First-principles data

Compound; Symmetry; Method; Result
NbV3O8; Cm; derived from displacements and Berry phases for the dielectric response (r2SCAN+U); mean polar phonon frequency 304 cm-1
CaNi2F6; P-31m; r2SCAN+U; E_form -2.94 eV/atom